CdPb3SSe3 [Cm, No. 8] | LDA | mh* (harmonic average over directions) 0.242 m0
AgK2Fr3P2 [R-3m, No. 166] | r²SCAN (remark: doubtful) | mh* (harmonic average over directions) 1.192 m0
AgFeKF6 [C2, No. 5] | HSE06 (remark: doubtful) | mh* (harmonic average over directions) 5.175 m0
ordered In0.25Al0.75As0.75Sb0.25 [Cm, No. 8] | PBEsol | mh* (harmonic average over directions) 0.175 m0
ZnMnCr2F8 [C2/m, No. 12] | r2SCAN+rVV10 (remark: not the ground state; doubtful) | mh* (harmonic average over directions) 6.525 m0
ScLiI4 [C2/m, No. 12], 2D form, 4L | LDA (remark: doubtful) | mh* (harmonic average over directions) 0.608 m0
SnCdTlKTe4 [I222, No. 23] | PBEsol | mh* (harmonic average over directions) 0.599 m0 | G_Hill 13.53 GPa | Young's modulus E in the Hill approximation 33.85 GPa | VRH Poisson's ratio 0.251 | polycrystalline P-wave velocity 2.521 km/s
BiMgO3 [R-3, No. 148] | r2SCAN+D3(BJ)-ATM | mh* (harmonic average over directions) 1.708 m0